Calculated properties

Mo₈VZr₇O₃₂ (space group C2)
functional: r²SCAN+U
shear modulus: 110 GPa
Young's modulus: 282 GPa

VAl35As18P18 (space group Pm)
functional: r²SCANh
density: 3.10 g/cm³
energy above competing phases: 26 meV/atom

WSb₂O₆ (space group P1̄)
functional: r2SCAN meta-GGA
bulk modulus: 54 GPa

(001) MoLa₂O₆ surface (space group I4₁/acd), on: anion
functional: r²SCAN+U
adsorption energy of H on an anion: 0.18 eV

HgCd2 (space group I4/mmm)
functional: r2SCAN meta-GGA
elongation of the equilibrium shape: 1.6
flatness of the equilibrium shape: 1
share of the equilibrium shape on its main form of face: 66 %
mean surface energy of the equilibrium shape: 0.41 J/m²
formation energy of a 5 nm particle: 0.078 eV per atom
sphericity of the equilibrium shape: 0.86

RhLa₂Si₃ (space group P6/mmm)
functional: r2SCAN meta-GGA
bulk modulus: 100 GPa

BiSb₂Te₃ (space group P3̄m1)
functional: r²SCAN+rVV10
shear modulus: 21 GPa
Young's modulus: 52 GPa

CdBeGe₂As₄ (space group I4̄)
functional: HSE06 hybrid DFT
formation energy: -0.15 eV/atom

Ti₇Zr₅O₂₄ (space group Pc)
functional: HSE06 hybrid DFT
formation energy: -3.35 eV/atom

CdAl2GeN4 (space group Pmn21)
functional: r2SCAN meta-GGA
magnetic moment: 0.00 μB/atom

TaNbO4 (space group C2/m)
functional: the study of doping limits (r²SCAN, against HSE06's band edges)
n-type doping limit below the conduction-band bottom: 0.06 eV

InPd₂Sm₂ (space group P4/mbm)
functional: r2SCAN meta-GGA
volume: 22.9 Å³/atom

(131) Nb₂B₃ surface (space group Cmcm)
functional: the study of adsorption in HSE06+D4 (starting from r²SCAN's structures)
adsorption energy of H by HSE06+D4: -0.72 eV
adsorption energy of CO by HSE06+D4: -1.92 eV
adsorption energy of H less that of CO by HSE06+D4: 1.19 eV

Sc2S3 (space group Fddd), Cd on Sc's site
functional: the study of a defect (r²SCAN, against HSE06's band edges, with one trapped carrier's self-interaction removed)
defect's formation energy in mid-gap, under the growth that favours it: 1.08 eV

orthorhombic calcium hafnate (space group Pnma)
functional: HSE06 hybrid DFT
computed least direct gap: 6.15 eV
computed band gap with spin-orbit coupling: 6.09 eV

ReLi₂Br₆ (space group R3̄)
functional: r²SCAN+rVV10
volume: 25.3 Å³/atom

Sn₃SrSe₄ (space group Pm)
functional: r2SCAN meta-GGA
formation energy: -0.90 eV/atom

AlB2-type tantalum diboride, spin-unpolarized
functional: r2SCAN meta-GGA
density: 12.30 g/cm³
cohesive energy: 7.46 eV/atom
states at Fermi level: 0.315 per eV per atom
experiment: TaB2 (P6/mmm): cohesive energy = 502.9 kcal/mol (derived from the formation enthalpy); TaB2 (hexagonal, P6/mmm): density = 12.54 g/cm³ (theoretical density from lattice)

RuNb₂Ta₂ (space group R3̄m)
functional: r2SCAN meta-GGA
magnetic moment: 0.00 μB/atom

ZrGa₂O₅ (space group Cmcm)
functional: r2SCAN meta-GGA
shear modulus: 63 GPa
Young's modulus: 167 GPa

RuTi₅ (space group P4/mmm)
functional: r2SCAN meta-GGA
largest atomic moment: 0.92 μB
magnetisation: 0.00 T
size of the spin polarisation at Fermi level: 0.00 %
lead of parallel spins over the best other order: -44 meV per magnetic atom

WMg₃O₆ (space group P2₁/c)
functional: derived from HSE06, and from the study of self-trapping (r²SCAN+rVV10, with the carrier's self-interaction removed), with any spin-orbit correction
computed band gap, with any spin-orbit shift, less the depth of the self-trapped electron's level: 2.96 eV

In₃BiS₄ (space group Cc), Oᵢ
functional: r²SCAN+rVV10, against HSE06's band edges
defect's donor level, below the conduction-band bottom: 0.49 eV
defect's deepest level, from the nearer band edge: 0.49 eV

HfCaSb₂ (space group R3̄m)
functional: DFT (PBEsol)
mean surface energy of the equilibrium shape: 0.58 J/m²
share of the equilibrium shape on its main form of face: 99 %
flatness of the equilibrium shape: 1
elongation of the equilibrium shape: 1.07
sphericity of the equilibrium shape: 0.81
formation energy of a 5 nm particle: -0.613 eV per atom

SrEu2Zn (space group Cmcm)
functional: r²SCAN+rVV10
formation energy: -0.10 eV/atom

Pt₅Ba₈ (space group Amm2)
functional: r²SCAN+rVV10
formation energy: -0.70 eV/atom

Ca₂RbAs₅ (space group Cmc2₁)
functional: r²SCAN+rVV10
shear modulus: 22 GPa
Young's modulus: 56 GPa

Hf₁₅SiO₃₂ (space group P1)
functional: r2SCAN meta-GGA
density: 9.74 g/cm³
energy above competing phases: 52 meV/atom
cohesive energy: 7.69 eV/atom

Tl₂PdAs (space group R3m)
functional: r²SCAN+rVV10
computed band gap: 0.00 eV

NdCrO₄ (neodymium chromate(V)) (space group I4₁/amd)
functional: PBE0
density: 5.05 g/cm³
energy above competing phases: -30 meV/atom

(131) AgCu₄Ca surface (space group Cmmm)
functional: r2SCAN meta-GGA
work function: 3.79 eV

ScAu2Al (space group Fm-3m), compare: mixture
functional: RPBE against the same mixture relaxed again
energy in RPBE above the mixture of its competing phases: 5 meV per atom